First-principles data

crystal	space group	theory	remark	calculated maximum bandgap in the neighbourhood of the Fermi energy [eV]	calculated HOMO-LUMO energy gap ΔEHL [eV]	maximum spin magnetic moment on a single atom [μ_B]	experiment
strontium iron niobate	P2₁/c	DFT-HSE06	not the ground state	2.726	2.726	4.233	Sr2FeNbO6 (cubic double perovskite, Fm-3m): band gap 2.06 eV